| compound | space group | theory | remark | energy relative to the composition-weighted average of LiHg and LiMg in their Pm-3m forms [meV atom⁻¹] |
|---|---|---|---|---|
| Li2MgHg | P4/mmm | AM05 | doubtful: the cell and its end members may not have kept one structure | -36.94 |